| formula | case | method | remark | log10 of the equilibrium fractional coverage by the intact molecule, ignoring reactions (250 °C) |
|---|---|---|---|---|
| amorphous SiO2 with 4.1×10¹⁴ OH/cm² | Mo(CO)6 adsorbed on a full inhibitor layer of 2,2,6,6-tetramethyl-3,5-heptanedione (enol) (bound by Hthd + OH* → C11H19O2* + H2O; 1.4 per nm²), less one molecule per cell,, 1.45 nm² cell, gas at 10 Pa | transition-state theory on ωB97M-V//r2SCAN+rVV10 | not checked against measurements; one patch of a glass that a learned potential made; the slab has a lower form; with estimated vibrations | -4.8 |